## NbFeSb (space group F-43m), -3% biaxial strain in the (001) plane
PBEsol results
energy relative to the unstrained cell: 40.05 meV/atom
mean in-plane stress, positive in tension: -12.86 GPa

## ordered ZnTe$_{0.5}$Se$_{0.5}$ (space group Cm), +0.8% biaxial strain parallel to (001)
r2SCAN results
energy relative to the unstrained cell: 0.337 meV/atom
mean in-plane stress, positive in tension: 0.263 GPa

## Mg$_5$Te$_6$Zn (space group P-31m), uniaxial [0001] strain of +1%
r2SCAN+rVV10 results
energy relative to the unstrained cell: 0.710 meV/atom
uniaxial stress, positive in tension: 0.892 GPa

## ordered Cd$_{0.5}$Hg$_{0.5}$S (space group C2), ε$_{biax}$ = +2.4% in the (010) plane, all other strains zero
PBEsol results
energy relative to the unstrained cell: 7.646 meV/atom
mean in-plane stress, positive in tension: 2.190 GPa

## L12-ordered Au$_3$Cu, -1% biaxial strain parallel to (110)
PET-MAD-S 1.6 (machine-learned potential) results
energy relative to the unstrained cell: 1.490 meV/atom
mean in-plane stress, positive in tension: -1.327 GPa

## 4H-carborundum, +2.4% strain along the [11-20] axis, no transverse cell relaxation
GFN1-xTB (tight binding) results
energy relative to the unstrained cell: 7.811 meV/atom
uniaxial stress, positive in tension: 9.068 GPa

## I$_2$Lu$_2$Pb (space group R-3m), ε$_{biax}$ = -2.25% in the (0001) plane, all other strains zero
r2SCAN+D3(BJ) results
energy relative to the unstrained cell: 9.730 meV/atom
mean in-plane stress, positive in tension: -2.045 GPa

## CdCl$_3$Fr (space group Pm-3m), shear strain of +0.75% between the [110] and [001] directions
SG4 results
energy relative to the unstrained cell: 0.063 meV/atom
shear stress: 0.105 GPa

## Cu$_2$S$_3$SeSiSr (space group P1), ε$_{biax}$ = +1.6% in the (001) plane, all other strains zero
PET-OMat-S (machine-learned potential) results
energy relative to the unstrained cell: 4.513 meV/atom
mean in-plane stress, positive in tension: 1.974 GPa

## Mo2SSe2Te (space group R3m), -2.4% biaxial strain in the (0001) plane
r2SCAN+D3(BJ)-ATM results
energy relative to the unstrained cell: 17.27 meV/atom
mean in-plane stress, positive in tension: -5.661 GPa

## C$_3$GeSi$_4$ (space group I-42m), uniaxial [001] strain of -0.8%
r2SCAN results
energy relative to the unstrained cell: 0.625 meV/atom
uniaxial stress, positive in tension: -1.938 GPa

## O$_2$Sc$_2$Se (space group P-3m1), uniaxial [0001] strain of -2%
PBEsol results
energy relative to the unstrained cell: 3.515 meV/atom
uniaxial stress, positive in tension: -3.870 GPa

## ZrO2 (space group P42/nmc), +3% shear strain between [100] and [001]
r2SCAN+D3(BJ) results
energy relative to the unstrained cell: 1.058 meV/atom
shear stress: 0.993 GPa

## MoN$_2$Zn (space group P6$_3$/mmc), +1.5% biaxial strain parallel to (10-10)
PET-MAD-S 1.6+D3(BJ) (machine-learned potential) results
energy relative to the unstrained cell: 7.530 meV/atom
mean in-plane stress, positive in tension: 8.210 GPa

## AlBAs2 (space group P-4m2), +1.6% uniaxial strain along [001], other dimensions held
LDA results
energy relative to the unstrained cell: 2.553 meV/atom
uniaxial stress, positive in tension: 3.115 GPa

## Cd$_2$HfO$_6$Sn (space group R3), -3% biaxial strain parallel to (0001)
TM results
energy relative to the unstrained cell: 23.89 meV/atom
mean in-plane stress, positive in tension: -10.01 GPa

## barium zinc oxide (space group P3$_1$21), uniaxial [0001] strain of -3.6%
MACE-MPA-0+D3(BJ) (machine-learned potential) results
energy relative to the unstrained cell: 5.934 meV/atom
uniaxial stress, positive in tension: -3.098 GPa

## CdMgS$_3$Zn (space group R3m), uniaxial [11-20] strain of -1%
PBEsol results
energy relative to the unstrained cell: 0.411 meV/atom
uniaxial stress, positive in tension: -0.597 GPa

## MgZnO2 (space group C2/m), -2% uniaxial strain along [010]
r2SCAN results
energy relative to the unstrained cell: 3.462 meV/atom
uniaxial stress, positive in tension: -5.784 GPa

## spinel zinc gallium oxide, uniaxial [111] strain of -1%
PBEsol results
energy relative to the unstrained cell: 0.898 meV/atom
uniaxial stress, positive in tension: -2.765 GPa

## MgCd2SeSTe (space group Cm), +2% biaxial strain in the (001) plane
PBEsol results
energy relative to the unstrained cell: 3.817 meV/atom
mean in-plane stress, positive in tension: 1.071 GPa

## Mg2SiO4 (space group P-3m1), +3% biaxial strain in the (0001) plane, other dimensions held
PBEsol results
energy relative to the unstrained cell: 13.79 meV/atom
mean in-plane stress, positive in tension: 6.540 GPa

## Hg$_6$MgTe$_7$ (space group R3m), +1.6% strain along the [0001] axis, no transverse cell relaxation
r2SCAN results
energy relative to the unstrained cell: 1.792 meV/atom
uniaxial stress, positive in tension: 1.012 GPa

## 2H-copper aluminum dioxide, ε$_{biax}$ = +2% in the (11-20) plane, all other strains zero
PBEsol results
energy relative to the unstrained cell: 11.52 meV/atom
mean in-plane stress, positive in tension: 9.597 GPa

## ordered Cd$_{0.8}$Hg$_{0.2}$S$_{0.8}$Te$_{0.2}$ (space group Imm2), -2% biaxial strain parallel to (001)
LDA results
energy relative to the unstrained cell: 3.334 meV/atom
mean in-plane stress, positive in tension: -1.020 GPa

## S$_2$Sb$_2$Te (space group R-3m), +0.75% biaxial strain parallel to (0001)
PET-OMAD-S+D3(BJ) (machine-learned potential) results
energy relative to the unstrained cell: 0.660 meV/atom
mean in-plane stress, positive in tension: 0.540 GPa

## 4H-gallium monoselenide, +2% strain along the [11-20] axis, no transverse cell relaxation
CHGNet 0.3.0+D3(BJ) (machine-learned potential) results
energy relative to the unstrained cell: 2.012 meV/atom
uniaxial stress, positive in tension: 1.103 GPa

## Cd$_2$CuGaSe$_4$ (space group I-4), -3.6% biaxial strain parallel to (110)
r2SCAN results
energy relative to the unstrained cell: 19.41 meV/atom
mean in-plane stress, positive in tension: -3.434 GPa

## As$_2$Ga$_5$N$_3$ (space group R3m), -1% biaxial strain parallel to (10-10)
HSE06 results
energy relative to the unstrained cell: 2.338 meV/atom
mean in-plane stress, positive in tension: -2.400 GPa

## CoPt4Ni (space group P4/mmm), +2.25% uniaxial strain along [100]
EAM (force field) results
energy relative to the unstrained cell: 3.726 meV/atom
uniaxial stress, positive in tension: 3.801 GPa

## ordered Mg$_{0.4}$Cd$_{0.6}$Se$_{0.6}$Te$_{0.4}$ (space group R3m), uniaxial [0001] strain of -3.6%
rev-vdW-DF2 results
energy relative to the unstrained cell: 6.420 meV/atom
uniaxial stress, positive in tension: -1.755 GPa

## YScAu2Ge2 (space group P3m1), +0.8% biaxial strain in the (0001) plane
PET-OMat-S (machine-learned potential) results
energy relative to the unstrained cell: 1.639 meV/atom
mean in-plane stress, positive in tension: 1.612 GPa